Simulation summary

Q: What does GGA-PBE give for ZnGeO3 (C2/c) (+1.2% uniaxial strain along [001])?
A: The maximum distance from O to its first-shell neighbors is 2.123 Å and the average transverse strain is -0.082 %.

Task: estimate the GGA-PBE result for Ruddlesden–Popper Nb<sub>2</sub>SrLi<sub>2</sub>O<sub>7</sub> (Cmcm) ((001)-plane biaxial strain: +0.75%).
Answer: maximum distance from O to its first-shell neighbors 2.231 Å and ε<sub>⊥</sub> (normal to the (001) plane) -0.483 %

Q: What does GGA-PBEsol give for orthorhombic strontium lead hafnium oxide (SrPbHf<sub>2</sub>O<sub>6</sub>) (Amm2) (-1.6% strain applied along the [010] axis)?
A: The maximum distance from O to its first-shell neighbors is 2.148 Å and the average transverse strain is 0.332 %.

Task: estimate the GGA-PBE result for monoclinic niobium tungsten vanadium oxide (NbWV<sub>2</sub>O<sub>8</sub>) (P2/m) (+0.75% strain applied along the [100] axis).
Answer: maximum distance from O to its first-shell neighbors 2.032 Å and average transverse strain -0.295 %

Task: estimate the DFT-LDA result for RbVCrO6 (Imma, No. 74) (at 6 GPa).
Answer: maximum distance from O to its first-shell neighbors 1.811 Å and ΔV/V -3.967 %

Q: What does GGA-PBE give for orthorhombic aluminum niobium oxide (AlNbO<sub>4</sub>) (Cmmm) ((010)-plane biaxial strain: +1.6%)?
A: The maximum distance from O to its first-shell neighbors is 2.004 Å and the ε<sub>⊥</sub> (normal to the (010) plane) is -1.037 %.

Task: estimate the PBE+D3(BJ) result for monoclinic lithium oxide (LiO<sub>8</sub>) (C2/m).
Answer: maximum distance from O to its first-shell neighbors 1.258 Å

Task: estimate the GGA-PBE result for SiO2 (P212121).
Answer: maximum distance from O to its first-shell neighbors 1.626 Å

Task: estimate the GGA-PBE result for monoclinic SnSi<sub>2</sub>O<sub>6</sub> (C2) ((001)-plane biaxial strain: -0.8%).
Answer: maximum distance from O to its first-shell neighbors 1.652 Å and ε<sub>⊥</sub> (normal to the (001) plane) 0.343 %

Q: What does GGA-PBEsol give for monoclinic MnCuO<sub>2</sub> (+0.75% strain applied along the [010] axis)?
A: The maximum distance from O to its first-shell neighbors is 1.934 Å.

Task: estimate the r²SCAN result for orthorhombic strontium palladium oxide (Sr<sub>2</sub>PdO<sub>3</sub>) (Immm) (-1% strain applied along the [001] axis).
Answer: maximum distance from O to its first-shell neighbors 2.041 Å and average transverse strain 0.247 %

Q: What does GGA-PBE give for Sr3NbRu2O9 (Cmmm) (-1% biaxial strain in the (001) plane)?
A: The maximum distance from O to its first-shell neighbors is 2.014 Å and the ε<sub>⊥</sub> (normal to the (001) plane) is 0.612 %.

Task: estimate the GGA-PBE result for orthorhombic tantalum oxide (Ta<sub>2</sub>O<sub>5</sub>) (Cmmm) ((100)-plane biaxial strain: +1%).
Answer: maximum distance from O to its first-shell neighbors 2.249 Å and ε<sub>⊥</sub> (normal to the (100) plane) -0.679 %

Task: estimate the GGA-PBE result for monoclinic GeSiO<sub>4</sub> (C2) (+2.4% strain applied along the [100] axis).
Answer: maximum distance from O to its first-shell neighbors 1.771 Å and average transverse strain -0.387 %

Q: What does GGA-PBEsol give for monoclinic TiSiO<sub>4</sub> (P2) (+3% strain applied along the [001] axis)?
A: The maximum distance from O to its first-shell neighbors is 1.809 Å and the average transverse strain is -0.351 %.

Q: What does GGA-PBEsol give for monoclinic TaBi<sub>2</sub>SbO<sub>8</sub> (Cm) ((010)-plane biaxial strain: +1.5%)?
A: The maximum distance from O to its first-shell neighbors is 2.381 Å and the ε<sub>⊥</sub> (normal to the (010) plane) is -0.396 %.

Task: estimate the GGA-PBEsol result for W3MoO12 (Pmm2) (-1.5% uniaxial strain along [010]).
Answer: maximum distance from O to its first-shell neighbors 1.891 Å and average transverse strain 0.549 %

Task: estimate the GGA-PBE result for monoclinic GeSiN<sub>2</sub>O (Cm) (-1% strain applied along the [100] axis).
Answer: maximum distance from O to its first-shell neighbors 1.777 Å and average transverse strain 0.174 %

Q: What does DFT-LDA give for orthorhombic LiYS<sub>2</sub>O<sub>8</sub> (Amm2) (at 10 GPa)?
A: The maximum distance from O to its first-shell neighbors is 1.487 Å and the ΔV/V is -9.097 %.

Task: estimate the GGA-PBEsol result for HfSnO4 (Cmmm) (-1.2% uniaxial strain along [100]).
Answer: maximum distance from O to its first-shell neighbors 2.086 Å and average transverse strain 0.198 %

Task: estimate the GGA-PBEsol result for orthorhombic Cu<sub>3</sub>LaBa<sub>2</sub>O<sub>7</sub> ((001)-plane biaxial strain: +0.8%).
Answer: maximum distance from O to its first-shell neighbors 1.988 Å and ε<sub>⊥</sub> (normal to the (001) plane) -0.634 %

Q: What does GGA-PBEsol give for orthorhombic magnesium zinc oxide (MgZn<sub>2</sub>O<sub>3</sub>) (Imm2) (-1.2% strain applied along the [001] axis)?
A: The maximum distance from O to its first-shell neighbors is 1.980 Å and the average transverse strain is 0.513 %.

Q: What does GGA-PBE give for orthorhombic molybdenum chromium oxide (MoCr<sub>3</sub>O<sub>8</sub>) (Cmmm) (at 1.5 GPa)?
A: The maximum distance from O to its first-shell neighbors is 1.979 Å and the ΔV/V is -0.692 %.

Q: What does GGA-PBE give for pseudobrookite Ti<sub>2</sub>MgO<sub>5</sub> ((001)-plane biaxial strain: +1.5%)?
A: The maximum distance from O to its first-shell neighbors is 2.091 Å and the ε<sub>⊥</sub> (normal to the (001) plane) is -1.096 %.

Task: estimate the GGA-PBE result for TiNbO4 (Cmmm) (+2% uniaxial strain along [001]).
Answer: maximum distance from O to its first-shell neighbors 2.045 Å and average transverse strain -0.648 %

Task: estimate the r²SCAN result for Al2O3 (Pna21) (-2% biaxial strain in the (001) plane).
Answer: maximum distance from O to its first-shell neighbors 2.243 Å and ε<sub>⊥</sub> (normal to the (001) plane) 1.394 %

Q: What does GGA-PBE give for monoclinic gallium aluminum oxide (Ga<sub>3</sub>AlO<sub>6</sub>) (Cm) (-1.5% strain applied along the [001] axis)?
A: The maximum distance from O to its first-shell neighbors is 2.091 Å and the average transverse strain is 0.455 %.

Task: estimate the GGA-PBE result for orthorhombic yttrium tantalum niobium oxide (Y<sub>2</sub>TaNbO<sub>8</sub>) (C222).
Answer: maximum distance from O to its first-shell neighbors 2.165 Å

Q: What does GGA-PBE give for triclinic zirconium titanium oxide (ZrTi<sub>3</sub>O<sub>8</sub>) (P1) ((001)-plane biaxial strain: +0.5%)?
A: The maximum distance from O to its first-shell neighbors is 2.184 Å and the ε<sub>⊥</sub> (normal to the (001) plane) is -0.519 %.

Task: estimate the GGA-PBEsol result for orthorhombic niobium tungsten oxide (NbW<sub>3</sub>O<sub>8</sub>) (Cmmm).
Answer: maximum distance from O to its first-shell neighbors 2.074 Å

Task: estimate the GGA-PBE result for NdOCl (Cmme) (-1% uniaxial strain along [100]).
Answer: maximum distance from O to its first-shell neighbors 2.334 Å and average transverse strain 0.372 %

Q: What does GGA-PBE give for monoclinic lutetium scandium tantalum oxide (LuScTa<sub>2</sub>O<sub>8</sub>) (C2) ((001)-plane biaxial strain: -3%)?
A: The maximum distance from O to its first-shell neighbors is 1.982 Å and the ε<sub>⊥</sub> (normal to the (001) plane) is 2.984 %.